Computed values

## Cd2SSe in P-4m2, tetragonal
LDA results
volume: 26 Å³ per atom

## CaCuGaAl2 in I4mm
PET-OMat-S (machine-learned potential) results
shear modulus (Hill average): 40.10 GPa
Young's modulus (Hill average): 100.7 GPa
elastic constant C11: 103.1 GPa
elastic constant C12: 42.00 GPa
elastic constant C13: 52.57 GPa
elastic constant C33: 120.5 GPa